Computed values

DFT (r2SCAN) predicts that the (11-20) surface of LaPdP (P63/mmc) (8.5 Å film) has an average nearest-neighbour interatomic distance of 2.613 Å, a distance between the top and bottom atomic planes of the slab of 6.408 Å and a shortest nearest-neighbor distance of 2.411 Å.
DFT (r2SCAN) predicts that a (0001) slab of Co2 Cu1 Ni3 (P-3m1, no. 164) (6.1 Å film) has an average nearest-neighbour interatomic distance of 2.447 Å, a distance between the top and bottom atomic planes of the slab of 4.179 Å and a shortest nearest-neighbor distance of 2.442 Å.
DFT (r2SCAN) gives a (1 0 0) slab of Pd1 Sb1 Sr1 (I4_1md, no. 109) (9.0 Å film) an average nearest-neighbour interatomic distance of 2.806 Å, a distance between the top and bottom atomic planes of the slab of 7.077 Å and a shortest nearest-neighbor distance of 2.560 Å.
DFT (r2SCAN) gives a (1 0 0) slab of La1 O1 Se2 Te1 (P4/nmm, no. 129) (8.2 Å film) an average nearest-neighbour interatomic distance of 2.504 Å, a distance between the top and bottom atomic planes of the slab of 6.910 Å and a shortest nearest-neighbor distance of 2.281 Å.
DFT (r2SCAN) predicts that a (0 0 1) slab of Ge1 Pd1 Zr1 (Pnma, no. 62) (3.8 Å film) has an average nearest-neighbour interatomic distance of 2.555 Å, a distance between the top and bottom atomic planes of the slab of 2.287 Å and a shortest nearest-neighbor distance of 2.439 Å.
DFT-PBEsol gives a (11-20) slab of Au1 Mn2 N1 (R-3m, no. 166) (5.7 Å film) an average nearest-neighbour interatomic distance of 2.069 Å, a distance between the top and bottom atomic planes of the slab of 4.331 Å and a shortest nearest-neighbor distance of 1.848 Å.
DFT-PBEsol gives a (0 1 0) slab of Au3 Ge2 (P-1, no. 2) (10.5 Å film) an average nearest-neighbour interatomic distance of 2.563 Å, a distance between the top and bottom atomic planes of the slab of 8.710 Å and a shortest nearest-neighbor distance of 2.515 Å.
DFT (r2SCAN) predicts that a (0 1 0) slab of Cu5 Pd1 Y6 (Cmmm, no. 65) (21.8 Å film) has an average nearest-neighbour interatomic distance of 2.905 Å, a distance between the top and bottom atomic planes of the slab of 19.77 Å and a shortest nearest-neighbor distance of 2.807 Å.
DFT (r2SCAN) predicts that a (11-20) slab of As1 S2 Y3 (P-3m1, no. 164) (5.9 Å film) has an average nearest-neighbour interatomic distance of 2.732 Å, a distance between the top and bottom atomic planes of the slab of 4.412 Å and a shortest nearest-neighbor distance of 2.647 Å.
DFT-PBEsol gives the (100) surface of RuCuAl4 (P4/nbm) (11.9 Å film) an average nearest-neighbour interatomic distance of 2.495 Å, a distance between the top and bottom atomic planes of the slab of 10.24 Å and a shortest nearest-neighbor distance of 2.449 Å.
hybrid DFT (HSE06) predicts that a (1 0 0) slab of Nb1 O5 V1 (P4/nmm, no. 129) (16.9 Å film) has an average nearest-neighbour interatomic distance of 1.709 Å, a distance between the top and bottom atomic planes of the slab of 16.15 Å and a shortest nearest-neighbor distance of 1.565 Å.
DFT (r2SCAN) gives a (11-20) slab of Cu1 P1 Y1 (P-6m2, no. 187) (7.8 Å film) an average nearest-neighbour interatomic distance of 2.461 Å, a distance between the top and bottom atomic planes of the slab of 5.952 Å and a shortest nearest-neighbor distance of 2.235 Å.
HSE06+D3 predicts that a sheet of Hf2 S4 Te2 Zr1 (C2/m, no. 12) (1 layer) has an average nearest-neighbour interatomic distance of 2.605 Å, a distance between the outermost atomic planes of 3.648 Å, an a-axis lattice constant of 3.758 Å and a lattice parameter b of 19.44 Å.
DFT-PBEsol gives a (1 0 0) slab of Al1 Sb2 Ti8 (C2/m, no. 12) (13.3 Å film) an average nearest-neighbour interatomic distance of 2.725 Å, a distance between the top and bottom atomic planes of the slab of 12.31 Å and a shortest nearest-neighbor distance of 2.670 Å.
hybrid DFT (HSE06) predicts that a (10-10) slab of Bi1 Cs2 I6 In1 (R-3, no. 148) (10.2 Å film) has an average nearest-neighbour interatomic distance of 3.170 Å, a distance between the top and bottom atomic planes of the slab of 9.565 Å and a shortest nearest-neighbor distance of 2.859 Å.
HSE06+D3 gives a sheet of WMoS3Se (Pmn21) (1 layer) an average nearest-neighbour interatomic distance of 2.404 Å, a distance between the outermost atomic planes of 3.257 Å, an a-axis lattice constant of 3.175 Å and a lattice parameter b of 5.493 Å.
DFT (r2SCAN) predicts that a (1 1 0) slab of ordered IrIn0.2Ga0.8 (P4/mmm, no. 123) (6.3 Å film) has an average nearest-neighbour interatomic distance of 2.584 Å, a distance between the top and bottom atomic planes of the slab of 4.685 Å and a shortest nearest-neighbor distance of 2.480 Å.
DFT (r2SCAN) predicts that a (1 0 0) slab of As1 Ir1 Te1 (Pmn2_1, no. 31) (17.7 Å film) has an average nearest-neighbour interatomic distance of 2.492 Å, a distance between the top and bottom atomic planes of the slab of 16.19 Å and a shortest nearest-neighbor distance of 2.353 Å.
DFT (r2SCAN) gives the (11-20) surface of Y2AuCuSi2 (P-6m2) (6.3 Å film) an average nearest-neighbour interatomic distance of 2.575 Å, a distance between the top and bottom atomic planes of the slab of 4.724 Å and a shortest nearest-neighbor distance of 2.347 Å.
DFT (r2SCAN) gives the (11-20) surface of Mo3MnGa2C2 (P3m1) (7.5 Å film) an average nearest-neighbour interatomic distance of 2.180 Å, a distance between the top and bottom atomic planes of the slab of 6.314 Å and a shortest nearest-neighbor distance of 1.949 Å.
DFT (r2SCAN) gives a (1 0 0) slab of ordered Sc0.4In0.2Ga0.4N (C2/m, no. 12) (10.4 Å film) an average nearest-neighbour interatomic distance of 2.081 Å, a distance between the top and bottom atomic planes of the slab of 9.688 Å and a shortest nearest-neighbor distance of 1.917 Å.
DFT (r2SCAN) predicts that the (001) surface of Sr2Ga3 (Cmcm) (8.6 Å film) has an average nearest-neighbour interatomic distance of 2.810 Å, a distance between the top and bottom atomic planes of the slab of 6.607 Å and a shortest nearest-neighbor distance of 2.438 Å.
hybrid DFT (HSE06) predicts that SrGa2S4 (I422) (remark: doubtful: two programs disagree under PBEsol) has an average nearest-neighbour interatomic distance of 2.414 Å and an average bond length from Ga to its 4 closest atoms of 2.287 Å.
DFT (r2SCAN) predicts that a (10-10) slab of Ga2 Mg1 Ni2 Y1 (P-3m1, no. 164) (14.4 Å film) has an average nearest-neighbour interatomic distance of 2.522 Å, a distance between the top and bottom atomic planes of the slab of 13.21 Å and a shortest nearest-neighbor distance of 2.295 Å.